DFT (r2SCAN) run on TlInF3 (C2/m), (110) surface, 12.5 Å film finished: electron affinity = 3.2 eV
PET-OMat-S (machine-learned potential) run on MgMnIn4S8 (R3m) finished: C44 = 18.22 GPa, Poisson's ratio (Voigt–Reuss–Hill average) = 0.342, isotropic aggregate VP = 4.748 km s⁻¹, transverse wave speed cT in a polycrystalline solid = 2.330 km s⁻¹, elastic Debye temperature θD = 274.4 K
r2SCAN+rVV10 run on Hf3Rh2PdGaAl2 (Cm), Mn substituting for Rh, 1 in 6 finished: substitution energy E_sub = 2.1 eV
rVV10 run on TiPt4Se5Te5 (P3m1), P incorporated on the Te sublattice (site 2 of 5), 6.67% P substitution (remark: doubtful) finished: total spin moment ms of the cell = 0.632 Bohr magnetons
HSE03 run on Mn2CoSb (F-43m), (110) surface, 8.3 Å film (remark: doubtful) finished: work function Φ = 4.4 eV
hybrid DFT (HSE06) run on ordered PbS0.125Te0.875 (P-1), neutral missing Te atom (site 4 of 4), 32-atom supercell, elemental reference states finished: defect formation enthalpy ΔHf = 2.2 eV
AM05 run on LaFeSi2 (R-3m), (11-20) surface, 7.8 Å thick layer (remark: doubtful) finished: magnetic moment per atom = 0.2 μ_B/atom
PBEsol+DMFT run on Zr4CoAg (P4/mmm) finished: largest paramagnetic-state d-shell local moment at long times = 0.665 Bohr magnetons, maximum equal-time d-shell moment = 1.544 Bohr magnetons
SCAN+rVV10 run on Mg2Ga (R32), (10-10) surface, 9.2 Å thick layer finished: work function Φ = 3.6 eV
DFT (PBEsol) run on Pt2NiCuAl6 (P3m1), Zn incorporated on the Al sublattice (next to 3 Cu and 3 Pt), on 1 of 24 sublattice sites finished: substitution energy E_sub = 0.5 eV
TPSS run on Na5HCl4 (I4/mmm), (100) surface, 7.8 Å film finished: ionisation energy = 5.4 eV
PET-OMat-S (machine-learned potential) run on VW2GeSi5 (I4mm), (110) surface, 6.8 Å thick layer finished: E_surf = 1.9 J m-2
DFT (PBEsol) run on BaPd5Ga2 (Immm), (100) surface, 9.9 Å film finished: work function Φ = 3.7 eV
WC run on YCoAl2 (Cmcm), (001) surface, 3.5 Å film finished: work function Φ = 3.4 eV
PET-OMat-S (machine-learned potential) run on Co4Cu3NiP4 (I-42m) finished: average volume per atom = 11 Å3/atom
hybrid DFT (HSE06) run on ordered RuCl2.5I0.5 (Amm2), Mn incorporated on the Ru sublattice, on 1 of 8 sublattice sites (remark: doubtful: the cells may be in different spin or electronic states, so their differences needn't come from the stated change) finished: average DOS within approximately ±0.4 eV of the Fermi level = 0.100 states/eV per atom
hybrid DFT (HSE06) run on YAgSe2 (P-3m1), (11-20) surface, 12.1 Å thick layer finished: calculated bandgap energy = 2.4 eV
DFT (PBEsol) run on Co4PtNi4 (I4/mmm) finished: C13 = 195.2 GPa, C33 = 321.6 GPa, C44 = 165.3 GPa, largest atomic spin magnetic moment = 1.725 Bohr magnetons, Poisson's ratio (Voigt–Reuss–Hill average) = 0.294, isotropic aggregate VP = 5.930 km s⁻¹
BEEF-vdW run on Pd3Au4AgSn8 (P-3m1) finished: average DOS within approximately ±0.4 eV of the Fermi level = 0.375 states/eV per atom
M05 run on Ga6PAs4Sb (Cm) finished: calculated largest gap near EF = 1.501 eV, calculated E_gap (HOMO-LUMO) = 1.501 eV
DFT (r2SCAN) run on In3Ga4P5As2 (Cm), neutral Ga-on-As antisite (next to 4 Ga), 42-atom cell finished: mean radial shift ⟨Δr⟩ of the defect's first neighbours (negative if inward) = -0.001 Å, largest host-atom relaxation distance = 0.053 Å
DFT (PBEsol) run on ZrNbMn4 (P-3m1), (10-10) surface, 12.5 Å thick layer (remark: doubtful) finished: magnetic moment per atom = 0.1 μ_B/atom
r2SCAN+SOC run on La2PdAgGe2 (P-6m2) finished: average DOS within approximately ±0.4 eV of the Fermi level = 0.573 states/eV per atom
DFT (PBEsol) run on BaSr2Au6, (10-10)-oriented film, ~7 Å slab cut parallel to {11-20} of the hexagonal parent structure, with Pt occupying the outermost Au sites finished: nearest-neighbor distance averaged over all atoms = 2.805 Å, thickness excluding van der Waals radii = 4.452 Å, nearest-neighbor distance between a substituted site and the rest of the film = 2.594 Å
DFT-LDA run on Hf4S3Se4Te (Pm), neutral Li at an interstitial site, 24-atom supercell finished: calculated E_gap (HOMO-LUMO) = 0.000 eV
DFT (PBEsol) run on U2SiGeO7N (C2), middle pair finished: shortest N···N pair distance d_min = 3.267 Å
hybrid DFT (HSE06) run on CaPdIn4 (Cmcm) finished: average DOS within approximately ±0.4 eV of the Fermi level = 0.308 states/eV per atom
DFT (PBEsol) run on Y6In2N (Fm-3m), (111) surface, 11.1 Å thick layer finished: work function Φ = 3.6 eV
LDA (VWN) run on rock-salt GdP, (110) surface, 10.0 Å thick layer (remark: doubtful: it includes the strain energy of another functional's geometry) finished: E_surf = 1.7 J m-2
r2SCAN+SOC run on PtNi2Al3 (Pmmm) finished: average DOS within approximately ±0.4 eV of the Fermi level = 0.406 states/eV per atom
DFT (PBEsol) run on Mg6IrBi2 (P31m), Co incorporated on the Ir sublattice, on 1 of 6 sublattice sites finished: substitution energy E_sub = 1.4 eV
DFT-LDA run on CsRbMgSn (Amm2), Sb incorporated on the Sn sublattice (site 1 of 2), on 1 of 8 sublattice sites (remark: doubtful: it includes the strain energy of another functional's geometry) finished: substitution energy E_sub = -0.8 eV